r²SCAN run on C₃Ca₂CdN₆ (No. 12) finished: calculated band gap = 3.39 eV
DD-RSH-CAM run on TiPtSi (F-43m), +2% biaxial strain in the (110) plane finished: calculated band gap = 1.28 eV
SCAN run on HfTaSi2 (P4/mmm), on the lattice of HfTaAl2 finished: calculated band gap = 0.00 eV
r2SCAN+SOC run on SrCuPtGa2 (I-4m2) finished: calculated band gap = 0.00 eV